Task: estimate the r2SCAN shifted to the HSE06 gap result for triclinic BaSr2Si3O9 [P-1].
Answer: long-wavelength index of refraction 1.66, optical dielectric constant 2.76, RI at 589 nm 1.68, double refraction at long wavelengths 0.009, Δn at 589 nm 0.009 and Abbe number (νd) 67